First-principles data

| Compound | Symmetry | Functional | Volume [Å³/atom] |
|---|---|---|---|
| SrSiTeO6 | P312 | r2SCAN+rVV10 | 12.7 |
| Zr2Mn3Ni4 | C2/m | DFT (r2SCAN) | 13.9 |